DFT results

Hf2CuGa2 (P4/mbm), (100) surface, 6.3 Å film by DFT (LDA) (remark: doubtful) => electronic density of states near the Fermi level (within about 0.2 eV) 0.870 states/eV per atom
Hf2IrSi2 (Immm), (100) surface, 5.6 Å film by DFT-r2SCAN => average nearest-neighbour interatomic distance 2.510 Å, film thickness t from the outermost nuclear positions 3.919 Å, smallest interatomic separation 2.318 Å
Cr5B2Ge (I4/mcm), neutral C interstitial, 32-atom cell, from the pure elements by DFT-HSE06 (remark: doubtful: it includes the strain energy of another functional's geometry) => formation enthalpy 1.48 eV
Mn8Co (I4/mmm), (101) surface, 9.4 Å film by DFT-PBEsol (remark: doubtful: the cells may be in different spin or electronic states, so their differences needn't come from the stated change) => electronic density of states near the Fermi level (within about 0.2 eV) 1.374 states/eV per atom